First-principles data

1. InPdY (space group P-62m, hexagonal): isotropic Eliashberg theory in r²SCAN superconducting Tc within the isotropic approximation to Eliashberg theory 3.9 K
2. beta′-AgZn: isotropic Eliashberg theory in PBEsol superconducting Tc within the isotropic approximation to Eliashberg theory 0.0 K
3. TaNbC2 (space group R-3m): isotropic Eliashberg theory in r²SCAN superconducting Tc within the isotropic approximation to Eliashberg theory 12.6 K
4. AlB2-type B2Zr: isotropic Eliashberg theory in PBEsol superconducting Tc within the isotropic approximation to Eliashberg theory 0.0 K
5. NaPd3Sb2 (space group P6mm, hexagonal): isotropic Eliashberg theory in PBEsol superconducting Tc within the isotropic approximation to Eliashberg theory 1.1 K
6. SrTl2Y (space group Fm-3m, cubic): isotropic Eliashberg theory in PBEsol superconducting Tc within the isotropic approximation to Eliashberg theory 0.6 K
7. Ga4Sr (space group I4/mmm, tetragonal): isotropic Eliashberg theory in PBEsol superconducting Tc within the isotropic approximation to Eliashberg theory 0.0 K
8. Y3ScZn4 (space group Im-3m): isotropic Eliashberg theory in PBEsol superconducting Tc within the isotropic approximation to Eliashberg theory 3.1 K